First-principles data

PBEsol run on Mg interfacial diffusion along the coincidence boundary between Rh(111) and 3C-SiC(111) terminated by Si, 4:3 coincidence cell, rotation angle 30°, SiC strained by 0.7% and 0.7% (remark: the same calculation in r2SCAN missed its lab check; an idealized interface) finished: migration barrier of the pair of substitutional Mg and a vacancy on Rh sites (along [-101]) = 1.92 eV, migration barrier of the pair of substitutional Mg and a vacancy on Rh sites (along [1-21]) = 1.92 eV